We ran r2SCAN meta-GGA on migration of the He interstitial in NiAl (nickel monoaluminide) (Pm-3m, #221) (rate-limiting transition state for 3D diffusion, He with 2 Ni and 3 Al neighbors) (remark: rough, from a coarse k-mesh) and found that its relaxation volume ΔV_rel is 9.9 Å^3.
When the Hf–C complex (Hf_{Si}–C_{Si}) in quartz (silicon dioxide) (P3_221, #154) (charge +1, spin 1/2, about C1 symmetry, nucleus: C with 3 O at 1.25 to 1.30 Å, part of the defect, 2.6 Å from the atom with the most spin) is calculated with HSE06 hybrid DFT, the principal ¹³C hyperfine coupling constant of smallest magnitude is -1.20 MHz, the ¹³C hyperfine principal value A2 (intermediate in magnitude) is -1.41 MHz, the largest-magnitude principal value of the ¹³C hyperfine tensor is 1.83 MHz and the core spin-polarisation contribution to the ¹³C Fermi contact term is 0.04 MHz.